Within HSE06 hybrid DFT, AsSeI (P21/c) is found to have a calculated direct gap Eg^dir of 2.12 eV.
ScGeSe3 (Cmc21) was studied in HSE06+D3, where its calculated band gap Eg equals 0.0 eV.
Within DFT (PBEsol), V2Ru3In (P4/mmm) is found to have a heat of formation of -0.2 eV/atom.
Ca6N3H2Br (P-3m1) was studied in r2SCAN meta-GGA, where its heat of formation equals -1.2 eV/atom.
Within r2SCAN meta-GGA, TmCrB4 (Pbam) is found to have a volume per atom of 10 Å3/atom.
ullmannite-type PdSbS was studied in r2SCAN meta-GGA, where its magnetic moment equals 0.0 μB per atom.
Within HSE06 hybrid DFT, Tl4SiS4 (Cc) is found to have a calculated direct gap Eg^dir of 2.83 eV.
ZnInAlO4 (Cmcm) was studied in HSE06 hybrid DFT, where its calculated direct gap Eg^dir equals 3.51 eV.
Within r2SCAN meta-GGA, SrZn(CO3)2 (R-3) is found to have a heat of formation of -2.0 eV/atom.
Within r2SCAN meta-GGA, Sc2IrGe2 (C2/m) is found to have a volume per atom of 18 Å3/atom.
a (100)-oriented InAl2N3 surface (Cmc21) was studied in r2SCAN meta-GGA, where its E_surf equals 2.0 J/m².
Within r2SCAN+rVV10, a (11-1)-oriented Tl2Sn2S5 surface (C2/c) is found to have an ionization energy of 5.7 eV.